Si(100)-(2×1), with one H on each dimer atom, etch step H2O2(g) → H2O (near the surface, with no covalent bond to it) + O (on the site's own Si and its neighbour Si), with the surface's Si-Si parted (the first reaction of H2O2 near the Si-O back bond of (*O)(*Si)(*SiH)SiH; O inserted in one of its back bonds), 1.18 nm² cell
functional: transition-state theory on RPBE//r2SCAN+rVV10
remark: r2SCAN+rVV10 missed its lab check on barriers; another bond may react more easily
log10 of the rate of crossing the barrier in s⁻¹ (from the gas at 1 Torr, per free site, 25 °C): -7.2
log10 of the rate of crossing the barrier in s⁻¹ (from the gas at 1 Torr, per free site, 250 °C): -3.1
log10 of the rate of crossing the barrier in s⁻¹ (from the gas at 1 Torr, per free site, 600 °C): -0.7

α-cristobalite SiO₂(101) surface with 4.9 single silanols/nm², etch step (*O)Si(OH)3 + H2O(g) → *OH + Si(OH)4(g) (H2O breaking the last Si-O back bond; once the site has reacted with 2 H2O), 1.63 nm² cell
functional: transition-state theory on r2SCAN+rVV10
remark: this method missed its lab check on barriers; a higher saddle may lie on the way
log10 of the rate of crossing the barrier in s⁻¹ (from the gas at 1 Torr, per free site, 250 °C): -6.7
log10 of the rate of crossing the barrier in s⁻¹ (from the gas at 1 Torr, per free site, 600 °C): -3.2
log10 of the rate constant of crossing the barrier in s⁻¹ (from the adsorbed state, 25 °C): -14.2
log10 of the rate constant of crossing the barrier in s⁻¹ (from the adsorbed state, 250 °C): -2.6
log10 of the rate constant of crossing the barrier in s⁻¹ (from the adsorbed state, 600 °C): 3.7